DFT results

At the r²SCAN+rVV10 level, K3Pm3ThSe8 (R-3m) (remark: 4f levels left out) shows an energy above hull of 24 meV/atom, a density of 4.88 g/cm³ and a formation energy with spin-orbit coupling of -2.007 eV/atom.
According to r2SCAN meta-GGA, AuSbOSe (P2_1, no. 4) has a formation energy of -0.6 eV/atom.
According to r²SCAN+rVV10, CrNb3Te6 (P6_322, no. 182) has a formation energy of -0.5 eV/atom.
According to r2SCAN meta-GGA, Y3Ir2In4 (P-6, no. 174) has a bulk modulus of 94 GPa.
At the r²SCAN+rVV10 level, CsBr4Cl (I4_1/amd, no. 141) shows a nearest neighbours (Br–Br) of 2.43 Å, a nearest neighbours (Br–Cl) of 2.75 Å and a nearest neighbours (Cs–Br) of 3.63 Å.
According to r²SCAN+rVV10, KLiCdSe2 (P3m1) has a mean electron effective mass of 0.20 m_e.
At the r2SCAN meta-GGA level, RhPt (Pmmn, no. 59) shows a theoretical band gap with spin-orbit coupling of 0.00 eV.
At the HSE06 hybrid DFT level, Rb2Mn3Br8 (R-3m, no. 166) shows a theoretical least direct gap of 4.21 eV.